Task: estimate the r²SCAN result for Fe2Ni2Al (R-3m).
Answer: atomic volume 11.6 Å³/atom

Q: What does MACE-MPA-0 (machine-learned potential) give for Ga3Al2P3As2 (Imm2)?
A: The atomic volume is 21.8 Å³/atom.

Q: What does HISS+SOC give for Ti6CSb (R-3)?
A: The atomic volume is 15.8 Å³/atom.

Task: estimate the HSE06 result for full-Heusler MnRh2Ti.
Answer: atomic volume 14.4 Å³/atom

Task: estimate the r²SCAN result for B3PAsSb (P3m1) ((0001) in-plane biaxial strain of -2.25%).
Answer: atomic volume 13.9 Å³/atom

Task: estimate the PBEsol result for wolframite-type GaTaO4 (P2/c) (-1% uniaxial strain along [100]).
Answer: atomic volume 10.6 Å³/atom

Q: What does SevenNet-0 (machine-learned potential) give for Pb5Sb2OTe (P4/mmm)?
A: The atomic volume is 31.0 Å³/atom.

Q: What does PBEsol give for W2VC2Si (Amm2)?
A: The atomic volume is 11.7 Å³/atom.

Task: estimate the Stillinger-Weber (force field) result for CdZn4S2Te3 (R3m).
Answer: atomic volume 25.9 Å³/atom

Q: What does SevenNet-0 (machine-learned potential) give for Sc2TiGaO (P4/mmm) (remark: doubtful: it relaxed to a cell whose proportions differ from the given one's by over 8%)?
A: The atomic volume is 15.8 Å³/atom.

Task: estimate the PBEsol result for Cd4HgS5 (I-4m2).
Answer: atomic volume 24.8 Å³/atom

Q: What does PET-MAD-S 1.6 (machine-learned potential) give for Pb3Ge2Si (Imm2)?
A: The atomic volume is 31.2 Å³/atom.